First-principles data

compound  symmetry  system  method  unit-cell edge length a [Å]  unit-cell parameter b [Å]  unit cell dimension c [Å]  ρ [g/cm^3]  nearest-neighbor distance averaged over all atoms [Å]  minimum first-shell coordination distance d_min of Sb [Å]
Co₂InSb (cobalt indium antimonide)  C2/m, #12  biaxially strained by -3% in the (100) plane  PBEsol  12.56  4.017  4.951  9.530  2.495  2.480